Relaxed structures from a DFT study of the reaction CH3CH2OH* → CH3CHOH* + H* on Mo(110) precovered with 8.9 Cl per nm²

They can include metastable forms and reference structures, such as a clean host or a free molecule. Learned potentials proposed many of the starting structures, and made any amorphous part.

A slab (Cl10Mo64), relaxed in rev-vdW-DF2 with the first 32 atoms held:
74
Lattice="10.9074 0 0 -3.6358 10.2836 0 0 0 25" pbc="T T F"
Mo 0 0 6
Mo 2.727 0 6
Mo 5.454 0 6
Mo 8.181 0 6
Mo -0.909 2.571 6
Mo 1.818 2.571 6
Mo 4.545 2.571 6
Mo 7.272 2.571 6
Mo -1.818 5.142 6
Mo 0.909 5.142 6
Mo 3.636 5.142 6
Mo 6.363 5.142 6
Mo -2.727 7.713 6
Mo 0 7.713 6
Mo 2.727 7.713 6
Mo 5.454 7.713 6
Mo 0.909 1.285 8.226
Mo 3.636 1.285 8.226
Mo 6.363 1.285 8.226
Mo 9.089 1.285 8.226
Mo 0 3.856 8.226
Mo 2.727 3.856 8.226
Mo 5.454 3.856 8.226
Mo 8.181 3.856 8.226
Mo -0.909 6.427 8.226
Mo 1.818 6.427 8.226
Mo 4.545 6.427 8.226
Mo 7.272 6.427 8.226
Mo -1.818 8.998 8.226
Mo 0.909 8.998 8.226
Mo 3.636 8.998 8.226
Mo 6.363 8.998 8.226
Mo 9.984 2.572 10.436
Mo 1.833 10.282 10.435
Mo 1.825 2.596 10.471
Mo 4.542 2.579 10.462
Mo 7.294 2.573 10.464
Mo -1.793 5.112 10.491
Mo 0.916 5.143 10.451
Mo 6.393 5.123 10.458
Mo 3.612 5.166 10.452
Mo -2.703 7.689 10.452
Mo -0.007 7.711 10.452
Mo 2.702 7.742 10.492
Mo 5.423 7.731 10.458
Mo -3.634 10.275 10.462
Mo -0.916 10.258 10.471
Mo 4.522 10.282 10.464
Mo 5.376 3.955 12.545
Mo 6.44 8.9 12.546
Mo 0.889 1.246 12.573
Mo 3.656 1.325 12.573
Mo 6.357 1.315 12.636
Mo 9.095 1.254 12.636
Mo 1.797 6.383 12.593
Mo 4.619 6.368 12.587
Mo -0.89 6.468 12.594
Mo 7.197 6.487 12.586
Mo 0.047 3.797 12.67
Mo 0.864 9.059 12.67
Mo 2.725 3.815 12.768
Mo 8.2 3.776 12.802
Mo -1.814 9.039 12.766
Mo 3.618 9.081 12.803
Cl 6.466 3.069 14.539
Cl 5.351 9.786 14.541
Cl 9.646 2.789 14.596
Cl 1.308 4.831 14.612
Cl 8.328 5.702 14.564
Cl 3.489 7.154 14.564
Cl -0.396 8.022 14.61
Cl 2.172 10.066 14.598
Cl 1.155 0.133 14.763
Cl 3.39 2.435 14.764
